Compound	Case	Functional	Remark	Result
reaction O2* → 2 O* on Ru(0001) precovered with 2.9 tmm per nm²	1.02 nm² cell, tmm: trimethylenemethane	optB88-vdW//rev-vdW-DF2	not checked against measurements; an adsorbed state may be short-lived	reaction energy (each species adsorbed separately) -3.52 eV
gas-phase reaction [Li(OtBu)]2 → 2 Li(OtBu)	-	a collision-limit estimate on r2SCAN-D4//PBE0-D3(BJ)	not checked against measurements	log10 of an upper bound on the high-pressure rate constant in s⁻¹ (200 °C) -8.9; log10 of an upper bound on the high-pressure rate constant in s⁻¹ (300 °C) -4.3; log10 of an upper bound on the high-pressure rate constant in s⁻¹ (400 °C) -1.1